revPBE gives Al2 Ti1 W1 (Pmmm) a density of states N(E) averaged over approximately EF ± 0.2 eV of 0.512 states/eV per atom and a Fermi velocity averaged over the Fermi surface of 4.158 10⁵ m/s.
GGA-PBE predicts that rock-salt LaSe (Fm-3m) has a density of states N(E) averaged over approximately EF ± 0.2 eV of 0.686 states/eV per atom, a Fermi velocity averaged over the Fermi surface of 5.970 10⁵ m/s, an arithmetic mean of the Voigt and Reuss shear moduli of 32.52 GPa, a polycrystalline Young's modulus (Hill) of 84.23 GPa, an elastic constant C11 of 168.2 GPa and an elastic constant C12 of 18.70 GPa.
LAK predicts that ordered NbAs₀.₅P₀.₅ (Imm2) (under biaxial strain of -1.5% in the (001) plane) has a density of states N(E) averaged over approximately EF ± 0.2 eV of 0.148 states/eV per atom.
GGA-PBEsol gives Nb1 O6 Ru1 Sr2 (P4/mmm) a density of states N(E) averaged over approximately EF ± 0.2 eV of 0.290 states/eV per atom, a spin polarisation near the Fermi level of -24.75 % and a largest atomic spin magnetic moment of 0.764 Bohr magnetons.